Y2ZnS4 (Fd-3m) / r2SCAN / average volume per atom: 24 Å³/atom
InBiTe (Pnma) / vdW-DF-cx / average volume per atom: 33 Å³/atom
Ru₇Mo (P-6m2) / MS2 / average volume per atom: 14 Å³/atom
HgCsBr₂Cl (P4/mmm) / r2SCAN / average volume per atom: 33 Å³/atom